Calculations on Nb3Mo2Cu2 (R3m) (at 4.5 GPa) with mBEEF (remark: doubtful: the average over energy may be far from the value at the Fermi level itself, and can even change the other way) yield a DOS near EF (about ±0.2 eV) of 1.028 states/eV per atom. Calculations on ZrAu₃ (Pmmn) ((010) biaxial strain, ε = -3%) with r²SCAN yield a DOS near EF (about ±0.2 eV) of 0.466 states/eV per atom, an energy relative to the unstrained structure of 18.16 meV/atom and a mean in-plane stress (negative in compression) of -4.890 GPa. Calculations on TiMoMn₄ (F-43m) ((001) biaxial strain, ε = +1.6%) with LAK (remark: doubtful: the average over energy may be far from the value at the Fermi level itself, and can even change the other way) yield a DOS near EF (about ±0.2 eV) of 1.362 states/eV per atom. With GGA-PBEsol, we obtain for Ca₂Cd₃Cu₂ (C2/m) a DOS near EF (about ±0.2 eV) of 0.473 states/eV per atom. Calculations on Nb₃ZnIn₂ (P4/mmm) (at p = 3 GPa) with r²SCAN (remark: doubtful) yield a DOS near EF (about ±0.2 eV) of 0.389 states/eV per atom. With r²SCAN, we obtain for CdAg₃ (Pm-3m) a DOS near EF (about ±0.2 eV) of 0.261 states/eV per atom, an average Fermi velocity of 13.36 10⁵ m/s, a G_VRH of 27.46 GPa, a Hill Young's modulus EH of 75.20 GPa, an elastic modulus C11 of 114.5 GPa and an elastic modulus C12 of 86.75 GPa. With HSE, we obtain for TiNbSn₂As₂ (P4mm) (+4.5% (001) biaxial strain, out-of-plane dimension fixed) a DOS near EF (about ±0.2 eV) of 0.280 states/eV per atom, an energy relative to the unstrained structure of 65.84 meV/atom and a mean in-plane stress (negative in compression) of 10.61 GPa. With r2SCAN+SOC, we obtain for Ca₂MgPt₄Ge₃ (P-4m2) ((110) biaxial strain, ε = -3%) a DOS near EF (about ±0.2 eV) of 0.422 states/eV per atom. Calculations on BaPd2Ga (R-3m) (-1.5% biaxial strain in the (0001) plane) with MS2 yield a DOS near EF (about ±0.2 eV) of 0.471 states/eV per atom and an average Fermi velocity of 5.052 10⁵ m/s. With r²SCAN, we obtain for NpSbTe (P4/nmm) a DOS near EF (about ±0.2 eV) of 0.293 states/eV per atom, a spin polarisation of the electronic states near the Fermi level of 56.87 % and a maximum atom-resolved spin moment of 3.813 μ_B. With HLE17, we obtain for Sr2TiNbO6 (Fm-3m) a DOS near EF (about ±0.2 eV) of 0.246 states/eV per atom. With r²SCAN, we obtain for Au3AsSSe3 (Cm) a DOS near EF (about ±0.2 eV) of 0.405 states/eV per atom. Calculations on ZrTi₂N₃ (I4/mmm) (uniaxially strained by -2.25% along [110]) with r²SCAN yield a DOS near EF (about ±0.2 eV) of 0.373 states/eV per atom and an axial stress under uniaxial loading (tensile positive) of -12.96 GPa. Calculations on Fe₃Pd₃Pt₂Ni₂ (Pm) with r²SCAN yield a DOS near EF (about ±0.2 eV) of 0.750 states/eV per atom, a spin polarisation of the electronic states near the Fermi level of -57.79 % and a maximum atom-resolved spin moment of 3.249 μ_B. Calculations on MgCoCuZn (Pmmm) (on the lattice of MgRhCuZn) with LDA yield a DOS near EF (about ±0.2 eV) of 0.578 states/eV per atom, an average Fermi velocity of 3.253 10⁵ m/s and a maximum atom-resolved spin moment of 0.000 μ_B. With AM05, we obtain for Co₃NiAl₂ (Cm) a DOS near EF (about ±0.2 eV) of 1.145 states/eV per atom, a spin polarisation of the electronic states near the Fermi level of -33.97 % and a maximum atom-resolved spin moment of 0.923 μ_B.